Simulation summary

vdW-DF-cx run on CrPt₂Pd (P4/mmm) finished: magnetic moment = 0.65 μB/atom
r2SCAN+rVV10 run on Pb₂Fe₂OS₂F₂ (I4/mmm), at 4 GPa finished: calculated band gap = 0.00 eV
r2SCAN+D4 run on Li2InAlSeS3 (P1) (remark: doubtful: it includes the strain energy of another functional's geometry) finished: formation energy = -1.31 eV/atom
r2SCAN+SOC run on ZrIr2Ga (I4/mmm) finished: formation energy = -0.81 eV/atom
HSE06 run on ScCoIr₂B₂ (Cccm), -2% biaxial strain in the (010) plane finished: volume = 11.6 Å³/atom
r2SCAN run on Ra₃CaO₄ (Cmmm) finished: electron effective mass = 0.52 m_e
RS-DDH+SOC run on Sr4TeSe3 (R-3m) finished: calculated smallest direct gap = 3.408 eV
HSE06 run on BaAl₂Se₄ (I4/m), on the lattice of BaFe2Se4 finished: calculated smallest direct gap = 3.348 eV